DFT-PBEsol run on Th₃RuAl₅ intermetallic (P6̄2m, #189) finished: energy of formation = -0.46 eV/atom
DFT (r2SCAN) run on Cs₄MgC₁₆ (cesium magnesium carbide) (P3̄m1, #164) finished: energy of formation = -0.03 eV/atom
r²SCAN+rVV10 run on Tl2Ag2ThTe4 (C2/m) finished: energy of formation = -0.69 eV/atom
DFT (r2SCAN) run on GaAlN2 (Pna21) finished: energy of formation = -1.14 eV/atom
DFT-PBEsol run on MgPtAs (magnesium platinum arsenide) (F4̄3m, #216) finished: energy of formation = -0.59 eV/atom
r²SCAN+rVV10 run on KNaSb2S4 (P2/c) finished: energy of formation = -0.83 eV/atom
DFT (r2SCAN) run on GaSi2P (Pmm2) finished: energy of formation = -0.23 eV/atom
r²SCAN+rVV10 run on Pd₂TeI₂ (I4₁/amd, #141) finished: energy of formation = -0.16 eV/atom
r²SCAN+rVV10 run on BaP₃ (barium phosphide) (P2₁/c, #14) finished: energy of formation = -0.84 eV/atom
DFT (r2SCAN) run on AuSb₄ (gold antimonide) (R3̄m, #166) finished: energy of formation = 0.00 eV/atom
DFT (r2SCAN) run on MgGe (P4/mmm) finished: energy of formation = -0.04 eV/atom
DFT (r2SCAN) run on Bi2O3 (P-3m1) finished: energy of formation = -1.06 eV/atom; vs measured: Bi2O3 (monoclinic, P21/c): formation enthalpy = -574 kJ/mol, or -1.19 eV/atom (298 K)